Calculated properties

PBE gives ScBN₂ (Cm) (+2% biaxial strain in the (001) plane) an elastic strain energy of 6.083 meV atom⁻¹ and a mean in-plane stress σ∥ (positive = tensile) of 4.969 GPa.
MACE-MPA-0 (machine-learned potential) gives Ga₂NP (P3m1) (-1.5% biaxial strain in the (0001) plane) an elastic strain energy of 2.967 meV atom⁻¹ and a mean in-plane stress σ∥ (positive = tensile) of -1.979 GPa.
LDA gives copper(II) chloride (CuCl₂) (Pnnm) (-1% biaxial strain in the (010) plane) (remark: doubtful) an elastic strain energy of 0.594 meV atom⁻¹ and a mean in-plane stress σ∥ (positive = tensile) of -0.685 GPa.
PBEsol gives W₂MoSi₆ (C2/m) (-0.5% biaxial strain in the (001) plane) an elastic strain energy of 1.209 meV atom⁻¹ and a mean in-plane stress σ∥ (positive = tensile) of -2.795 GPa.
r²SCAN gives TiSi₂O₆ (C222) (-1.6% uniaxial strain along [010]) an elastic strain energy of 1.050 meV atom⁻¹ and a uniaxial tensile stress (negative in compression) of -1.313 GPa.
PBEsol gives β-germanium nitride (+1.5% biaxial strain in the (0001) plane, other dimensions held) an elastic strain energy of 7.623 meV atom⁻¹ and a mean in-plane stress σ∥ (positive = tensile) of 6.387 GPa.
PET-OMat-S (machine-learned potential) predicts that CsSnI2Br perovskite (P4/mmm) (+2% uniaxial strain along [100]) has an elastic strain energy of 1.976 meV atom⁻¹ and a uniaxial tensile stress (negative in compression) of 0.656 GPa.
PBE gives h-magnesium oxide (P6₃/mmc) (+0.75% uniaxial strain along [0001]) an elastic strain energy of 0.343 meV atom⁻¹ and a uniaxial tensile stress (negative in compression) of 1.451 GPa.
PBE gives AuZn2Ga2 (Ccc2) (-1.5% biaxial strain in the (010) plane, other dimensions held) an elastic strain energy of 4.739 meV atom⁻¹.
r²SCAN gives MoV₃O₈ (C2/m) (+1.5% biaxial strain in the (001) plane, other dimensions held) (remark: doubtful) an elastic strain energy of 7.293 meV atom⁻¹.
PBE predicts that CrFe₃O₆ (R3) (+2% biaxial strain in the (0001) plane) (remark: doubtful) has an elastic strain energy of 8.113 meV atom⁻¹.
SevenNet-l3i5 (machine-learned potential) predicts that Cs₂HfS₃ (P2₁/m) (-0.75% uniaxial strain along [001]) has an elastic strain energy of 0.184 meV atom⁻¹ and a uniaxial tensile stress (negative in compression) of -0.258 GPa.